Crystal & Symmetry & System & Theory & Remark & Isotropic ¹⁴N hyperfine coupling a [MHz] & Axial ¹⁴N hyperfine coupling b (A∥ = a + 2b) [MHz] & Quadrupole coupling eQVzz/h of ¹⁴N [MHz] & Net spin on the atom (in its Voronoi cell) [electrons] \\
\hline
wurtzite AlN & P63mc & Ca on Al's site next to Ge on Al's site, charge -1, spin 1/2, about C1 symmetry, nucleus: N with 3 Al at 1.86 to 1.87 Å and 1 Ge at 1.97 Å, 1.97 Å from the atom with the most spin & PBEsol on HSE06 geometries & this charge is never the stable one & 64.5 & 6.15 & 1.37 & 0.140 \\